Computed values

Crystal	Symmetry	Functional	Calculated VBM–CBM gap [eV]
CsCuCl₂	#140	HSE06	4.33
TlBi₂Cl₇	#2	HSEsol	4.08
TlBa₂TaO₆	#87	HSE06	3.78
GaAlCl4	Pnna	HSE06	5.25